Simulation summary

Task: estimate the HSE06 on r2SCAN geometries result for a Ga atom (bonded to 5 O; to 6 O without the defect; 2.25 Å from the defect) at an O vacancy holding one H (charge +1; as H on metal; the missing O was bonded to 2 In, 1 Ga and 1 Zn; nearest metals In at 2.0 Å, Zn at 2.1 Å, Ga at 2.2 Å, In at 2.8 Å and Zn at 3.2 Å) in amorphous InGaZnO4 (remark: such values missed their lab check; a learned potential made the glass).
Answer: ⁷¹Ga NMR quadrupolar coupling parameter C_Q 20.0 MHz